## CH3CH2CH2CH3 adsorbed on Ir(211)
rev-vdW-DF2 results
intramolecular C–C bond length of the adsorbed species: 1.52 Å
C–H bond length in the adsorbate: 1.15 Å

## Rh(Me-amd)(CO)2 adsorbed on Al/Rh-terminated RhAl(110), Me-amd: N,N'-dimethylacetamidinate
rev-vdW-DF2 results
intramolecular C–C bond length of the adsorbed species: 1.50 Å
Rh–N bond length in the adsorbate: 2.20 Å
longest Rh-C bond length in the adsorbate: 2.10 Å
longest C-O bond length in the adsorbate: 1.18 Å